zinc-blende AlP (F-43m), B on P's site, neutral, 2 unpaired electrons, 1e20 defects/cm³ / r²SCAN + T-matrix and Boltzmann transport (remark: this method missed its lab check; leaves out scattering by the defect's spin or reorientation; rough, as its electronic state depends on the k-points) / reduction of the lattice thermal conductivity at 300 K 56 % / added thermal resistivity at 300 K 12 m K/kW
gas-phase proton-transfer reaction HfHI3 + H2 → HfH2I2 + HI / collision-limit rate theory on ωB97M-V//ωB97X-D3(BJ) (remark: this method missed its lab check on rates; no saddle was found, and the real rate may be far lower) / log10 of an upper bound on the reaction probability per collision (100 °C, high-pressure limit) -23.9 / log10 of an upper bound on the reaction probability per collision (200 °C, high-pressure limit) -18.5 / log10 of an upper bound on the reaction probability per collision (300 °C, high-pressure limit) -15.0 / log10 of an upper bound on the reaction probability per collision (400 °C, high-pressure limit) -12.6
gallium nitride, pair made of a substitutional Li impurity at the Ga site and a substitutional Fe impurity at the Ga site, defect charge 0, electron spin 5/2, point symmetry ~C1 / DD-PBE0 on HSE06 geometries (remark: the ground state is unsure; may be spin-contaminated) / net spin on all the Fe atoms 3.68 electrons / net spin on all the Ga atoms 0.12 electrons / net spin on all the Li atoms 0.02 electrons / net spin on all the N atoms 1.18 electrons
diamond (carbon), pair made of a substitutional Mg impurity and a substitutional B impurity, charge +1, spin 1, about C3v symmetry, nucleus: B with 3 C at 1.53 Å and 1 Mg at 1.87 Å, part of the defect, 3.26 Å from the atom with the most spin / r²SCAN on HSE06 geometries (remark: in a test radical the isotropic part was over 25% off the all-electron value) / isotropic ¹¹B hyperfine coupling a -5.35 MHz / axial ¹¹B hyperfine coupling b (A∥ = a + 2b) 0.12 MHz
a-In–Ga–Zn–O with cation ratio In:Ga:Zn = 3:2:1, O atom (neighbours Ga at 1.94 Å (which has 5 O), Ga at 1.96 Å (4 O), In at 2.20 Å (4 O), In at 2.54 Å (6 O); 2.74 Å from the defect) at an O vacancy with one H 2.8 Å away (charge 0; as H on metal; the missing O was bonded to 1 In, 1 Ga and 2 Zn; the metals nearest to the vacant site are Ga at 2.0 Å, In at 2.0 Å, Zn at 2.2 Å, Zn at 2.5 Å and In at 3.6 Å) / LAK on r²SCAN geometries (remark: a learned potential made the glass; it may ionize in a larger cell; this form is never the stable one in HSE06) / net s spin on the atom (in its PAW sphere) 0.013 electrons / net p spin on the atom (in its PAW sphere) 0.085 electrons
a-In–Ga–Zn–O with cation ratio In:Ga:Zn = 2:1:3, O atom (neighbours Zn at 2.08 Å (which has 4 O), In at 2.11 Å (4 O), In at 2.11 Å (5 O), In at 2.35 Å (6 O); 1.98 Å from the defect) at an O vacancy (charge +2; the missing O was bonded to 2 In and 2 Zn; nearest metals Zn at 2.1 Å, In at 2.3 Å, In at 2.3 Å, Zn at 2.4 Å and Zn at 3.5 Å), spectrum broadened by 1 eV, photon energies calibrated using the experimental ZnO peak / LAK with a full core hole on r²SCAN geometries (remark: not checked against measurements; a learned potential made the glass) / peak cross-section of the O K-edge absorption (1st of 4 peaks) 0.88 Mb / peak cross-section of the O K-edge absorption (2nd of 4 peaks) 0.73 Mb / peak cross-section of the O K-edge absorption (3rd of 4 peaks) 0.58 Mb / peak cross-section of the O K-edge absorption (4th of 4 peaks) 0.50 Mb
indium phosphide (F-43m), ordered alloy with antimony at a site fraction x = 1/8 on the phosphorus sublattice, electrically neutral F-43m cell of In8P7Sb, tensile test along [111], fully relaxed apart from the imposed strain / r2SCAN / strain energy (at 15% tensile strain) 163.9 meV/atom / strain energy (at 17.5% tensile strain) 208.7 meV/atom / strain energy (at 20% tensile strain) 246.8 meV/atom
C-type yttria, pair made of a substitutional N impurity at the O site and a substitutional F impurity at the O site, charge -1, spin 1/2, about C1 symmetry, nucleus: O with 4 Y at 2.21 to 2.29 Å, 2.25 Å from the atom with the most spin / PBEsol on HSE06 geometries (remark: this charge is never the stable one) / isotropic ¹⁷O hyperfine coupling a -12.4 MHz / axial ¹⁷O hyperfine coupling b (A∥ = a + 2b) -3.02 MHz / net spin on the atom (in its Voronoi cell) 0.060 electrons
Al(CH3)F2 adsorbed on Al/Ru-terminated RuAl(110) / rev-vdW-DF2 / zero-point energy change on adsorption 0.01 eV / net Bader charge on the adsorbate -0.04 e / work function change on adsorption (one adsorbate per 1.01 nm²) 0.41 eV / highest harmonic wavenumber of the adsorbate 3010 cm-1
Zn on In's site near the interface of amorphous HfO2 on amorphous In2O3, 3.1 Å into the amorphous In2O3 from interface 1 / HISS (remark: one site in one model; a metastable level in HSE06; the glass itself may hold the carrier; includes a wider rearrangement of the stack; involves a charge at which the stack's own anions bond to each other; the same calculation in HSE06 missed its lab check) / transition level above valence band of amorphous In2O3 (+1/0) 2.47 eV
amorphous In-Ga-Zn oxide (In:Ga:Zn = 5:1:3), Zn atom (bonded to 3 O; to 4 O without the defect; 1.47 Å from the defect) at an O vacancy (charge 0; the missing O was bonded to 2 In and 2 Zn; nearest metals Zn at 1.5 Å, In at 1.9 Å, In at 2.0 Å, Zn at 2.9 Å and Zn at 3.5 Å) / r2SCAN (remark: not checked against measurements; a learned potential made the glass; the structure isn't a minimum in HSE06; with the core hole its sign may differ) / initial-state Zn 1s binding-energy shift (relative to its element's mean in the defect-free film) 0.88 eV / initial-state Zn 1s binding-energy shift (relative to the same atom without the defect) 0.97 eV
1,3-cyclohexadiene molecule adsorbed on the (100) surface of iridium, chd: 1,3-cyclohexadiene / detailed balance with unit sticking on r²SCAN+rVV10//rev-vdW-DF2 (remark: the same calculation in rev-vdW-DF2 missed its lab check on binding energies) / log10 of the desorption rate constant in s⁻¹ (200 °C) -17.4 / log10 of the desorption rate constant in s⁻¹ (300 °C) -11.2 / log10 of the desorption rate constant in s⁻¹ (400 °C) -6.8
amorphous Al2SiO5, reaction Si-O + H2 → Si-H + H-O of one molecule with one Si-O bond, at one 1.57 Å bond picked for a low transition state, with the attacked Si bonded to 4 O, and the leaving O to 1 Si and 1 Al at an angle of 147° to the bond, with the molecule beside it, before it reacts / r²SCAN+rVV10 (remark: a learned potential made the glass) / distance from the attacked Si to the leaving O 1.57 Å / distance from the attacked Si to the molecule's attacking H 2.82 Å / distance from the molecule's attacking H to the transferred H 0.75 Å / distance from the leaving O to the transferred H 2.42 Å
amorphous In-Zn oxide (In:Zn = 5:1), O atom (bonded to 2 In and 1 Zn; 3.63 Å from the defect) at an O vacancy holding two H (charge 0; as two H on metals; the missing O was bonded to 3 In; nearest metals In at 2.0 Å, In at 2.3 Å, In at 2.5 Å, Zn at 2.9 Å and In at 3.4 Å) / HSE06 on r²SCAN geometries (remark: such values missed their lab check; a learned potential made the glass) / quadrupole coupling C_Q of ¹⁷O 3.74 MHz
gas-phase proton-transfer reaction HfF4 + HBr → HfBrF3 + HF / PBE0-D3(BJ)//ωB97X-D3(BJ) (remark: the same calculation in ωB97M-V missed its lab check on transition metals' reaction enthalpies) / reaction enthalpy at 298 K 19.2 kJ/mol
β-Si3N4(0001) with 6.0 NH2 and 6.0 NH per nm², reaction N-H* + Y(MeCp)3 → N-Y(MeCp)2* + MeCpH (first ligand exchange), 1.50 nm² cell / r²SCAN+rVV10 / theoretical gap of the thin slab with its surface states (after the step, with any gaseous product gone) 2.54 eV
a-In–Ga–Zn–O with cation ratio In:Ga:Zn = 1:4:1, O atom (bonded to 1 In, 2 Ga and 1 Zn; 2.72 Å from the defect) at an O vacancy holding one H (charge +1; as H on metal; the missing O was bonded to 3 Ga and 1 Zn; nearest metals Ga at 1.8 Å, Ga at 2.0 Å, Ga at 2.4 Å, Zn at 2.6 Å and Ga at 3.6 Å) / HSE06 on r²SCAN geometries (remark: such values missed their lab check; a learned potential made the glass) / quadrupole coupling C_Q of ¹⁷O -2.09 MHz
aluminum nitride, substitutional Sb impurity at the N site, net spin moment: 1 μB for charge +5, 0 μB for charge +4, metastable defect configuration for charge +4 / r2SCAN (remark: one charge is never the lowest (negative U); the spin is unsure; an unsure charge correction; such energies were too low in their lab check) / vertical emission energy if radiative (electron capture at charge +5) 3.47 eV / vertical photoionization energy (hole release from charge +5) 1.43 eV
argutite (germania), pair made of a substitutional N impurity at the O site and a substitutional F impurity at the O site, charge +1, spin 1/2, about C2v symmetry, nucleus: O with 3 Ge at 1.89 to 1.90 Å, 2.65 Å from the atom with the most spin, mean of 4 alike / HSE06 / isotropic ¹⁷O hyperfine coupling a -6.59 MHz / axial ¹⁷O hyperfine coupling b (A∥ = a + 2b) -3.94 MHz / quadrupole coupling eQVzz/h of ¹⁷O 7.91 MHz / field-gradient asymmetry η 0.20 / net spin on the atom (in its Voronoi cell) 0.020 electrons / net s spin on the atom (in its PAW sphere) 0.001 electrons
near-interface C_O plus F in an a-HfO2/a-InGaZnO4 stack, a-InGaZnO4 side of interface 1, d = 0.9 Å / r2SCAN (remark: one site in one model; shallow levels aren't counted; includes a wider rearrangement of the stack) / stable charge across the gap of amorphous InGaZnO4 5 e
the reaction AlBr2* → AlBr* + Br* on W(110) / harmonic transition-state theory on RPBE//rev-vdW-DF2 / log10 of the backward rate constant in s⁻¹ (300 °C, per site at unit coverages) 8.8
amorphous In-Ga oxide (In:Ga = 3:1), O atom (bonded to 3 In and 1 Ga at 2.07 to 2.39 Å), defect-free, quenched sample 5 / LAK on r²SCAN geometries (remark: such values missed their lab check; a learned potential made the glass; the sign means little, as η is near 1) / quadrupole coupling C_Q of ¹⁷O 1.04 MHz
alpha-cristobalite SiO2 (101) surface carrying 4.9 × 10¹⁴ single silanols/cm², band of the bend of OH bonded to Hf and Si (one mode per cell) at the reacting site after the step O-HfCl3* + glycol → O-HfCl2(OCH2CH2OH)* + HCl (earlier: HfCl4 binds at O-H and loses Cl as HCl), 1.6 nm² per periodic cell / rev-vdW-DF2 (remark: not checked against measurements; the product may have lower forms) / infrared intensity (per cell, field normal to the surface) 260 km/mol
monoclinic zirconium dioxide, substitutional Os impurity at the Zr site, charge -3, spin 1/2, about C1 symmetry, nucleus: O with 1 Os at 1.97 Å and 2 Zr at 2.00 to 2.12 Å, 1.97 Å from the atom with the most spin / HSE06 (remark: this charge is never the stable one) / net p spin on the atom (in its PAW sphere) 0.039 electrons
amorphous In-Ga-Zn oxide (In:Ga:Zn = 1:3:6), O atom (bonded to 1 Ga and 2 Zn; 3.00 Å from the defect) at an O vacancy (charge +2; the missing O was bonded to 1 Ga and 3 Zn; nearest metals Zn at 2.0 Å, Zn at 2.0 Å, Ga at 2.2 Å, Zn at 2.8 Å and Ga at 3.0 Å) / r2SCAN (remark: such values missed their lab check; a learned potential made the glass; includes a lasting rearrangement of the glass; the sign means little, as η is near 1) / quadrupole coupling C_Q of ¹⁷O -4.21 MHz / field-gradient asymmetry η 0.92
free-standing (100) slab of tetragonal (P42/nmc) Hf0.5Zr0.5O2 with 8 cation layers, orientation given in the axes of a 3.6 × 3.6 × 5.2 Å cell, Hf planes alternating with Zr planes, 1 HF per surface, in-plane cell area 37 Å² / HSE06 on r²SCAN+rVV10 geometries (remark: not checked against measurements; it may have no barrier to the lower form; sensitive to the arrangement of H; only metastable; the k-mesh can miss a band edge) / electron affinity (from the bulk band edge, mean of both faces) 2.44 eV
HfO2 + 6.25 at.% Y + 6.25 at.% Nb (cation basis), orthorhombic Pbca, antipolar, Hf28Y2Nb2O64 SQS supercell, one configuration, matched to the polar phase's (001) plane at -2% biaxial strain, own lowest-energy orientation / r²SCAN+rVV10 (remark: not checked against measurements) / energy relative to the polar Pca21 film -47.8 meV per formula unit
interstitial H near the HfO2/Ge(001) interface, 3.8 Å into the amorphous HfO2 from interface 1, the upper (001) face of Ge against HfO2, bonded to 1 O at charge +1, bonded to 3 Hf at charge -1 / HSE06 (remark: one site in one model; includes a wider rearrangement of the stack; its rebonding leaves an atom further out short of a bond; its depth differs with its charge; this method missed its lab check) / effective correlation energy U (charge 0) -2.14 eV
ScAl (Pm-3m), one He atom captured by the Sc monovacancy / r²SCAN+rVV10 on rescaled r²SCAN geometries (remark: not checked against measurements) / log10 of the vacancies per host atom needed to trap half of the He (100 °C) -24.0 / log10 of the vacancies per host atom needed to trap half of the He (400 °C) -13.3 / log10 of the vacancies per host atom needed to trap half of the He (800 °C) -8.4
clean anatase TiO2(101), C atom (bonded to H and 2 C; one of 2 alike) of intact adsorbed thiophene, at a coverage of 0.86/nm² / r²SCAN ΔSCF on r²SCAN+rVV10 geometries (remark: not checked against measurements) / core-level C 1s binding-energy shift (relative to C bonded to H and 2 C in gaseous thiophene) -0.42 eV / initial-state part of the C 1s shift (relative to C bonded to H and 2 C in gaseous thiophene) 0.76 eV / final-state (screening) part of the C 1s shift (relative to C bonded to H and 2 C in gaseous thiophene) -1.18 eV
InF3(01-12) slab, ligand transfer F* + AlCl2(CH3) → Cl* + AlFCl(CH3), which hands Cl to a top In atom (originally bonded to 6 F), 1.17 nm² slab cell / RPBE//r²SCAN+rVV10 (remark: not checked against measurements) / adsorption energy before reaction (negative if bound) -1.06 eV
gold at the coincidence-lattice interface between the (001) faces of Mo and TiN, A = 0.79 nm² per solute, coincidence lattice of 8:9 surface meshes, azimuthal rotation 45°, TiN strained by -0.7% and -0.7% / PBEsol (remark: the same calculation in r2SCAN missed its lab check; an idealized interface, with no sites tried inside the TiN) / Rice-Wang change in the work of separation per solute atom (negative if embrittling) (solute on the Mo fracture surface) 0.32 eV